Calculated properties

Task: estimate the LAK on r²SCAN geometries result for an O atom (neighbours Zn at 1.95 Å (which has 3 O), Zn at 1.95 Å (4 O), In at 2.08 Å (5 O); 3.38 Å from the defect) at an O vacancy (charge 0; the missing O was bonded to 1 In, 1 Ga and 2 Zn; nearest metals In at 1.9 Å, Zn at 2.0 Å, Zn at 2.2 Å, Ga at 2.3 Å and Zn at 3.6 Å) in amorphous InGaZnO4 with a low mass density of 5.53 g cm⁻³ (remark: such values missed their lab check; a learned potential made the glass).
Answer: nuclear quadrupole coupling constant C_Q of ¹⁷O 3.74 MHz and quadrupolar asymmetry 0.53

Q: What does transition-state theory on HSE06-D3(BJ)//r²SCAN+rVV10 give for the reaction O-H* + MoCl5 → O-MoCl4* + HCl (first ligand exchange) on α-cristobalite SiO2(101) surface with a single-silanol density of 4.9 nm⁻² (surface supercell of 1.63 nm²) (remark: r2SCAN+rVV10 missed its lab check on barriers)?
A: The log10 of the number of barrier crossings per second per free site from the gas at 1 Torr, 200 °C is 3.7, the log10 of the number of barrier crossings per second per free site from the gas at 1 Torr, 300 °C is 2.9, the log10 of the number of barrier crossings per second per free site from the gas at 1 Torr, 400 °C is 2.3, the log10 of the rate constant in s⁻¹ from the adsorbed state at 100 °C is 5.3, the log10 of the rate constant in s⁻¹ from the adsorbed state at 200 °C is 6.7 and the log10 of the rate constant in s⁻¹ from the adsorbed state at 300 °C is 7.6.